r2SCAN meta-GGA predicts that Sc<sub>4</sub>SiTeSe<sub>2</sub> [P2/m] has an average Bader charge of Sc of 1.59 e, an average Bader charge of Si of -2.02 e, an average Bader charge of Te of -1.36 e and an average Bader charge of Se of -1.49 e.

r2SCAN meta-GGA predicts that GeP7 [P21/c] has an average Bader charge of Ge of 0.57 e and an average Bader charge of P of -0.08 e.

r2SCAN meta-GGA gives ScNi<sub>4</sub>Zn [F-43m] an average Bader charge of Sc of 1.58 e, an average Bader charge of Ni of -0.43 e and an average Bader charge of Zn of 0.15 e.

r2SCAN meta-GGA gives K<sub>3</sub>EuSi<sub>3</sub>O<sub>8</sub>(OH)<sub>2</sub> [Pnma] an average Bader charge of K of 0.88 e, an average Bader charge of Eu of 2.19 e, an average Bader charge of H of 0.63 e, an average Bader charge of Si of 3.31 e and an average Bader charge of O of -1.60 e.

r²SCAN+U gives Y2FeAlO6 [P21/c] an average Bader charge of Y of 2.24 e, an average Bader charge of Fe of 1.90 e, an average Bader charge of Al of 2.59 e and an average Bader charge of O of -1.49 e.

r2SCAN meta-GGA gives CsRbSbF<sub>5</sub> [Cmcm] an average Bader charge of Cs of 0.92 e, an average Bader charge of Rb of 0.92 e, an average Bader charge of Sb of 2.17 e and an average Bader charge of F of -0.80 e.

r²SCAN+rVV10 predicts that PdN<sub>2</sub>F<sub>3</sub> [C2/m] has an average Bader charge of Pd of 1.61 e, an average Bader charge of N of 0.05 e and an average Bader charge of F of -0.57 e.

r2SCAN meta-GGA predicts that Ta<sub>2</sub>NbIr [P4<sub>2</sub>/mmc] has an average Bader charge of Ta of 0.75 e, an average Bader charge of Nb of 0.81 e and an average Bader charge of Ir of -2.31 e.

r2SCAN meta-GGA gives CaPd<sub>4</sub>Zn<sub>2</sub> [Fmmm] an average Bader charge of Ca of 1.40 e, an average Bader charge of Pd of -0.48 e and an average Bader charge of Zn of 0.25 e.

r2SCAN meta-GGA gives ScIn<sub>2</sub>F<sub>5</sub> [C2/c] an average Bader charge of Sc of 2.25 e, an average Bader charge of In of 0.90 e and an average Bader charge of F of -0.81 e.

r2SCAN meta-GGA gives TiV<sub>2</sub>Ir [Ama2] an average Bader charge of Ti of 1.19 e, an average Bader charge of V of 0.69 e and an average Bader charge of Ir of -2.57 e.

r2SCAN meta-GGA predicts that Ti<sub>2</sub>Sn<sub>3</sub>O<sub>10</sub> [Cmm2] has an average Bader charge of Ti of 2.40 e, an average Bader charge of Sn of 2.62 e and an average Bader charge of O of -1.27 e.

r2SCAN meta-GGA gives NaGd(NH<sub>2</sub>)<sub>4</sub> [C2/c] an average Bader charge of Na of 0.87 e, an average Bader charge of Gd of 2.14 e, an average Bader charge of N of -1.40 e and an average Bader charge of H of 0.32 e.

r2SCAN meta-GGA predicts that SrRu<sub>2</sub>GeN [Cmcm] has an average Bader charge of Sr of 1.40 e, an average Bader charge of Ru of -0.04 e, an average Bader charge of Ge of -0.13 e and an average Bader charge of N of -1.19 e.

r²SCAN+rVV10 gives bismuth telluride [P-3m1] an average Bader charge of Bi of 0.78 e and an average Bader charge of Te of -0.52 e.

r2SCAN meta-GGA predicts that CuInSn [F-43m] has an average Bader charge of Cu of -0.37 e, an average Bader charge of In of 0.33 e and an average Bader charge of Sn of 0.04 e.

r²SCAN+rVV10 predicts that Cs<sub>4</sub>CeNp<sub>3</sub>Se<sub>8</sub> [R-3m] has an average Bader charge of Cs of 0.77 e, an average Bader charge of Ce of 1.80 e, an average Bader charge of Np of 1.81 e and an average Bader charge of Se of -1.29 e.

r2SCAN meta-GGA gives TiRh<sub>4</sub>Zn<sub>3</sub> [P4/mmm] an average Bader charge of Ti of 1.56 e, an average Bader charge of Rh of -0.69 e and an average Bader charge of Zn of 0.40 e.

r2SCAN meta-GGA predicts that YPt<sub>8</sub> [I4/mmm] has an average Bader charge of Y of 1.78 e and an average Bader charge of Pt of -0.22 e.

r²SCAN+rVV10 gives Zn<sub>2</sub>SbBr [I-42d] an average Bader charge of Zn of 0.53 e, an average Bader charge of Sb of -0.46 e and an average Bader charge of Br of -0.60 e.

r2SCAN meta-GGA gives Na<sub>3</sub>CuH<sub>4</sub> [Pmn2<sub>1</sub>] an average Bader charge of Na of 0.82 e, an average Bader charge of Cu of 0.12 e and an average Bader charge of H of -0.65 e.

r²SCAN+rVV10 gives TaOBr<sub>2</sub> [C2/m] an average Bader charge of Ta of 2.24 e, an average Bader charge of O of -1.20 e and an average Bader charge of Br of -0.52 e.

r2SCAN meta-GGA gives beta-Zr [Im-3m] an average Bader charge of Zr of 0.00 e.

r2SCAN meta-GGA gives HfPd<sub>2</sub>Ga<sub>2</sub> [Pmmn] an average Bader charge of Hf of 1.55 e, an average Bader charge of Pd of -0.88 e and an average Bader charge of Ga of 0.10 e.

r2SCAN meta-GGA predicts that Ti<sub>5</sub>Sb<sub>3</sub>P [P6<sub>3</sub>/mcm] has an average Bader charge of Ti of 1.16 e, an average Bader charge of Sb of -1.45 e and an average Bader charge of P of -1.46 e.

r2SCAN meta-GGA predicts that Sc<sub>5</sub>AuGa<sub>2</sub> [I4/mcm] has an average Bader charge of Sc of 1.41 e, an average Bader charge of Au of -3.07 e and an average Bader charge of Ga of -2.00 e.

r2SCAN meta-GGA predicts that YCu<sub>4</sub>Ag [F-43m] has an average Bader charge of Y of 1.68 e, an average Bader charge of Cu of -0.31 e and an average Bader charge of Ag of -0.43 e.

r2SCAN meta-GGA gives magnesium hexafluorozirconate [Fm-3m] an average Bader charge of Mg of 1.81 e, an average Bader charge of Zr of 2.92 e and an average Bader charge of F of -0.79 e.

r2SCAN meta-GGA gives NbNi15Sn4 [P4/mmm] an average Bader charge of Nb of 1.29 e, an average Bader charge of Ni of -0.23 e and an average Bader charge of Sn of 0.56 e.

r²SCAN+U gives Cs<sub>2</sub>MnSn<sub>3</sub>O<sub>8</sub> [R3m] an average Bader charge of Cs of 0.87 e, an average Bader charge of Mn of 1.51 e, an average Bader charge of Sn of 2.49 e and an average Bader charge of O of -1.34 e.

r²SCAN+rVV10 predicts that C<sub>14</sub>H<sub>12</sub>INTe [P-1] has an average Bader charge of C of 0.02 e, an average Bader charge of H of 0.06 e, an average Bader charge of N of -1.37 e, an average Bader charge of Te of 0.81 e and an average Bader charge of I of -0.49 e.

r2SCAN meta-GGA predicts that U<sub>3</sub>Pt<sub>4</sub>Ga<sub>2</sub> [C2/m] has an average Bader charge of U of 1.56 e, an average Bader charge of Pt of -1.30 e and an average Bader charge of Ga of 0.25 e.